{"compound": "thermal ALD of CuAl2 on Al/Cu-terminated θ-CuAl2(101) from Cu(acac)2, then AlI3, then H2", "system": "doses: 10 Pa for 2 s then 100 Pa for 10 s then 100 Pa for 10 s, with 5 s purges, acac: acetylacetonate", "method": "a mean-field microkinetic model on RPBE//rev-vdW-DF2 (worse than guessing on published processes)", "remark": "this model missed its lab check; growth from the precursor alone may be false; the precursor already loosens a ligand as it lands; the model has no sink for the precursor's carbon, so any that stays limits growth; saturation is unsure, as dense layers rebuild the surface; no growth of CuAl2, with solid C favoured; that may be false, as this functional puts deposition too far uphill", "net Al atom uptake per ALD cycle at 100 °C [atoms/nm²]": 0.00, "net Cu atom uptake per ALD cycle at 100 °C [atoms/nm²]": 0.00, "net Al atom uptake per ALD cycle at 200 °C [atoms/nm²]": 0.00, "net Cu atom uptake per ALD cycle at 200 °C [atoms/nm²]": 0.00, "net Al atom uptake per ALD cycle at 300 °C [atoms/nm²]": -0.034, "net Cu atom uptake per ALD cycle at 300 °C [atoms/nm²]": -0.017}
{"compound": "thermal ALD of NiAl on Al-terminated NiAl(100) from Ni(iPr-dad)2, then Al(CH3)2Cl, then H2", "system": "doses: 10 Pa for 2 s then 100 Pa for 10 s then 100 Pa for 10 s, with 5 s purges, iPr-dad: 1,4-diisopropyl-1,4-diazabutadiene", "method": "a mean-field microkinetic model on optB88-vdW//rev-vdW-DF2 (worse than guessing on published processes)", "remark": "this model missed its lab check; the model has no sink for the precursor's carbon, so any that stays limits growth; some by-products' volatility is assumed; saturation is unsure, as dense layers rebuild the surface; no growth of NiAl, with solid C favoured; that may be false, as this functional puts deposition too far uphill", "net Al atom uptake per ALD cycle at 200 °C [atoms/nm²]": 0.00, "net Ni atom uptake per ALD cycle at 200 °C [atoms/nm²]": 0.00}
{"compound": "thermal ALD of ZrAl3 on Al-terminated D023-ZrAl3(110) from Zr(N(CH3)2)4, then Al(CH3)3, then H2", "system": "doses: 10 Pa for 2 s then 100 Pa for 10 s then 100 Pa for 10 s, with 5 s purges", "method": "a mean-field microkinetic model on r2SCAN+rVV10//rev-vdW-DF2 (worse than guessing on published processes)", "remark": "this model missed its lab check; growth from the precursor alone may be false; the model has no sink for the precursor's carbon, so any that stays limits growth; saturation is unsure, as dense layers rebuild the surface; no growth of ZrAl3, with solid ZrC favoured; that may be false, as this functional puts deposition too far uphill; not yet steady", "net Al atom uptake per ALD cycle at 200 °C [atoms/nm²]": 0.021, "net Zr atom uptake per ALD cycle at 200 °C [atoms/nm²]": 0.00}